Computed values

Q: What does r2SCAN+SOC give for HfZr5N6 (C2/m)?
A: The density of states within about 0.4 eV of the Fermi level is 0.293 states/eV per atom.